The reaction N(surface) + 3 HCl(g) → 3 Cl(surface) + NH3(g) on reconstructed clean β-Si₃N₄(0001) surface after replacement of 2.0 N atoms per nm² with 3 Cl each (1.50 nm² surface cell) was studied in r2SCAN+rVV10 (remark: not checked against measurements; a rebuilt layer, which a real surface needn't reach; its edge-sharing tetrahedra may be unusually reactive), where its mean reaction energy (from zero up to this coverage) equals -7.60 eV and its mean reaction energy (from 1.3 per nm² up to this coverage) equals -8.01 eV.
Within r2SCAN-D4//PBE0-D3(BJ), the gas-phase reaction SiMe3(OMe) + HF → SiMe2F(OMe) + CH4 (remark: not checked against measurements; the barrier from the reactants' complex may be much higher) is found to have an activation enthalpy at 298 K (one step, from separated reactants) of 108.4 kJ/mol.
A surface Cu atom (bonded to 9 Cu, and to B of the adsorbate; level with the adsorbate-free surface's top heavy atom; one of 2 alike) beside intact adsorbed BCl2 on clean (111) surface of copper (areal coverage of 1.14 per square nanometer) was studied in PBEsol ΔSCF on r2SCAN+rVV10 geometries (remark: its lab check passed, but had no case like this), where its core-level Cu 2p3/2 binding energy (from the Fermi level, calibrated to one measured line) equals 933.02 eV and its core-level Cu 2p3/2 binding-energy shift (relative to the substrate's own line) equals 0.21 eV.
A random distribution of aluminum vacancies in Al₃Ti (I4/mmm, No. 139) (tetragonal D022, Al-site defect fraction 16%, equivalent to 12.0 in every 100 lattice sites) was studied in LDA on PBEsol geometries (remark: the lattice partly rebuilt itself on relaxing; a cell changed shape, which a film might not allow; not fully relaxed), where its density of states at the Fermi level equals 0.68 states/(eV atom).
A Cl atom (bonded to Al and 2 Ru of the surface) of reacted WOCl4 (split into Cl3OW (on Al and Ru) and Cl (on Al and Ru)) on clean RuAl(110) surface (areal coverage of 1.00 per square nanometer) was studied in r2SCAN ΔSCF on r2SCAN+rVV10 geometries (remark: its lab check passed, but had no case like this; other products may be lower), where its core-level Cl 2p3/2 binding energy (from the Fermi level, calibrated to one measured line) equals 198.62 eV.
Within scalar-relativistic LDA, an isolated pair of neutral Kr and Nb atoms (lowest electronic state found, relative to the separate atoms) (remark: not checked against measurements) is found to have an interaction energy (2.2 Å apart) of 0.728 eV, an interaction energy (2.4 Å apart) of -0.057 eV, an interaction energy (2.6 Å apart) of -0.288 eV and an interaction energy (2.8 Å apart) of -0.302 eV.
Within ωB97X-D3(BJ), gaseous Sn(OtBu)⁺ (singlet, cation of: (tert-butoxo)tin) is found to have a Sn-O distance of 1.849 Å.
Within rev-vdW-DF2 on r2SCAN+rVV10 geometries, the reaction Zr-O + H2O → Zr-OH + H-O of one molecule with one Zr-O bond in ZrO₂ glass (for one 2.01 Å Zr–O bond chosen for its low-energy transition state, attacked Zr coordinated by 7 O, leaving O by 2 Zr, Zr–O–Zr angle 150°) (remark: not checked against measurements; a learned potential made the glass; other bonds change too; the search is unsure in glasses with a metal) is found to have an energy of the molecule beside the bond before it reacts (relative to the free gas and the empty glass) of -0.36 eV.